Ir [Fm3̄m, No. 225], decohesion at a (111) layer of aluminum atoms substituting for iridium, Γ_Al = 3.91 nm⁻² (1 per 4 primitive 2D cells), cell charge q = 0, cleaved between atomic planes spaced by 2.22 Å by r2SCAN+rVV10 on r2SCAN geometries (remark: not checked against measurements) -> rigid ΔW_sep per Al atom (doped minus pure crystal) -0.10 eV, rigid-block cohesive strength estimated at the separation of maximum traction in r2SCAN 43.8 GPa, relative change in peak traction compared with the pure crystal, estimated at the r2SCAN peak opening -2.9 %